DFT-HSE06 predicts that NiAs-type TiSe [P63/mmc] (+2% biaxial strain in the (11-20) plane) (remark: without LO-TO splitting) has a highest zone-center phonon frequency of 266 cm-1.